Computed values

PBEsol ΔSCF on r2SCAN+rVV10 geometries run on TMS-functionalized α-cristobalite SiO2(101) with 2.4 O-TMS and 2.4 OH per nm², F atom (bonded to Si of the surface) of reacted NF3 (split into CH3F2N (with CH3 from the slab, with no bond to the surface) and F (on Si)), coverage 0.61 × 10¹⁴ cm⁻² (remark: not checked against measurements; one of several forms of this termination; other products may be lower) finished: F 1s XPS chemical shift referenced to the F atom bonded to N in the free NF3 molecule = -3.84 eV
r2SCAN ΔSCF on r2SCAN+rVV10 geometries run on clean (-111) face of HfO2 in the monoclinic phase, F atom (bonded to 3 Hf of the surface) of reacted WF6 (split into F5W (on Hf and O) and F (on Hf)), coverage 0.76 × 10¹⁴ cm⁻² (remark: not checked against measurements; other products may be lower) finished: F 1s XPS chemical shift referenced to the F atom bonded to W in the free WF6 molecule = -2.77 eV, ΔBE_initial(F 1s) vs. F bonded to W in WF6(g) = -1.41 eV, screening contribution to the F 1s binding energy shift with respect to F bound to W in gaseous WF6 = -1.36 eV
r2SCAN ΔSCF on r2SCAN+rVV10 geometries run on amorphous Al2O3 with 7.2 OH per nm², F atom (bonded to C, and to Al of the surface) of intact adsorbed CH2F2, coverage 0.90 per nm² (remark: not checked against measurements; one small patch, and a learned potential made the glass; the surface is metastable, as it has a lower form) finished: F 1s XPS chemical shift referenced to the F atom bonded to C in the free CH2F2 molecule = -0.15 eV, ΔBE_initial(F 1s) vs. F bonded to C in CH2F2(g) = 1.33 eV, screening contribution to the F 1s binding energy shift with respect to F bound to C in gaseous CH2F2 = -1.48 eV
RPBE ΔSCF on r2SCAN+rVV10 geometries run on Ru(0001), with a quarter layer of O in hcp hollows (2×2), F atom (bonded to C; one of 3 alike) of intact adsorbed CF3COOH, coverage 0.99 per nm² (remark: not checked against measurements; a charge-transfer final state, so the main line may lie higher) finished: F 1s BE shift (after adding the work function of the surface without adsorbates, reference: F attached to C in CF3COOH vapor) = -1.38 eV
RPBE ΔSCF on r2SCAN+rVV10 geometries run on Ir(111), with a quarter layer of O in fcc hollows (2×2), F atom (bonded to C) of intact adsorbed CF, coverage 0.98 per nm² (remark: not checked against measurements; at best metastable, as a reacted form is lower; a bond of the surface opens) finished: F 1s BE shift (after adding the work function of the surface without adsorbates, reference: F attached to H in HF vapor) = -2.79 eV
RPBE ΔSCF on r2SCAN+rVV10 geometries run on O-terminated TiN(111) (1 ML of O on the sites of the next N layer, with H on one third of the O atoms), F atom (bonded to Ti of the surface; accepting an H bond from O) of reacted NF3 (split into F2N (on Ti) and F (on Ti)), coverage 1.08 × 10¹⁴ cm⁻² (remark: not checked against measurements; an idealized termination; other products may be lower) finished: F 1s BE shift (after adding the work function of the surface without adsorbates, reference: F attached to N in NF3 vapor) = -6.80 eV
PBEsol ΔSCF on r2SCAN+rVV10 geometries run on (0001)-oriented β-Si3N4 with surface concentrations of 6.0 × 10¹⁴ NH2/cm² and 6.0 × 10¹⁴ NH/cm², F atom (in C2F3O2, which has no bond to the surface; bonded to C; one of 3 alike) of reacted CF3COOH (split into C2F3O2 (with no bond to the surface) and H (on N)), coverage 0.67 × 10¹⁴ cm⁻² (remark: not checked against measurements; other products may be lower) finished: F 1s XPS chemical shift referenced to the F atom bonded to C in the free CF3COOH molecule = -2.52 eV
HSE06 ΔSCF on r2SCAN+rVV10 geometries run on (2×1)-reconstructed Si0.5Ge0.5(100) with each dimer atom capped by a single H, F atom (in F2Si; bonded to Si; one of 2 alike) of reacted SiF2 (inserted into a surface Ge-Si bond), coverage 0.82 × 10¹⁴ cm⁻² (remark: not checked against measurements; one random arrangement of the alloy; other products may be lower) finished: F 1s XPS chemical shift referenced to the F atom bonded to Si in the free SiF2 molecule = -2.45 eV
PBEsol ΔSCF on r2SCAN geometries run on sinoite (Si2N2O), vacancy-fluorine pair (V_O–F_O), charge -1, atom: F with 1 Si at 1.77 Å, part of the defect (remark: such values missed their lab check, which had only other elements) finished: F 1s core-level binding energy shift relative to substitutional F on the O site in charge state +1 = -5.61 eV
r2SCAN ΔSCF on r2SCAN+rVV10 geometries run on 0.5 ML O(3-fold hollow)/Mo(110)-(2×1), F atom (in F3S; bonded to S; F-S 1.63 Å) of reacted SF6 (split into F3S (on O) and 3 × F (on Mo)), coverage 0.89 × 10¹⁴ cm⁻² (remark: not checked against measurements; other products may be lower) finished: F 1s BE shift (after adding the work function of the surface without adsorbates, reference: F attached to S in SF6 vapor) = -3.48 eV, initial-state term of ΔEB(F 1s) relative to F attached to S in SF6 gas, after adding the work function Φ of the adsorbate-free surface = -0.37 eV, final-state term of ΔBE(F 1s) vs. F bonded to S in gas-phase SF6, after adding the work function Φ of the adsorbate-free surface = -3.11 eV
r2SCAN ΔSCF on r2SCAN+rVV10 geometries run on Si(100)-(2×1) slab with one OH at the same end of every dimer in a row and one H at the opposite end, F atom (bonded to B; one of 3 alike) of intact adsorbed BF3, coverage 0.85 × 10¹⁴ cm⁻² (remark: not checked against measurements) finished: F 1s XPS chemical shift referenced to the F atom bonded to B in the free BF3 molecule = -4.34 eV, ΔBE_initial(F 1s) vs. F bonded to B in BF3(g) = -2.02 eV, screening contribution to the F 1s binding energy shift with respect to F bound to B in gaseous BF3 = -2.32 eV
r2SCAN ΔSCF on r2SCAN+rVV10 geometries run on bare C54-phase TiSi2(001), F atom (bonded to Ti of the surface; one of 3 alike) of reacted SF6 (split into F3S (on Si) and 3 × F (on Ti)), coverage 0.64 × 10¹⁴ cm⁻² (remark: not checked against measurements; the thin slab distorts; the surface is metastable, as it has a lower form; other products may be lower) finished: F 1s BE shift (after adding the work function of the surface without adsorbates, reference: F attached to S in SF6 vapor) = -7.29 eV, initial-state term of ΔEB(F 1s) relative to F attached to S in SF6 gas, after adding the work function Φ of the adsorbate-free surface = -3.38 eV, final-state term of ΔBE(F 1s) vs. F bonded to S in gas-phase SF6, after adding the work function Φ of the adsorbate-free surface = -3.91 eV
RPBE ΔSCF on r2SCAN+rVV10 geometries run on adsorbate-free Co (0001) facet, F atom (bonded to Mo, and to Co of the surface; one of 3 alike) of intact adsorbed MoF6, coverage 1.19 × 10¹⁴ cm⁻² (remark: not checked against measurements; at best metastable, as a reacted form is lower) finished: F 1s BE shift (after adding the work function of the surface without adsorbates, reference: F attached to Mo in MoF6 vapor) = -4.09 eV
r2SCAN ΔSCF on r2SCAN+rVV10 geometries run on adsorbate-free Cu (111) facet, F atom (bonded to Ge) of intact adsorbed GeF4, coverage 1.14 × 10¹⁴ cm⁻² (remark: not checked against measurements; at best metastable, as a reacted form is lower) finished: F 1s BE shift (after adding the work function of the surface without adsorbates, reference: F attached to Ge in GeF4 vapor) = -5.02 eV, initial-state term of ΔEB(F 1s) relative to F attached to Ge in GeF4 gas, after adding the work function Φ of the adsorbate-free surface = -2.34 eV, final-state term of ΔBE(F 1s) vs. F bonded to Ge in gas-phase GeF4, after adding the work function Φ of the adsorbate-free surface = -2.68 eV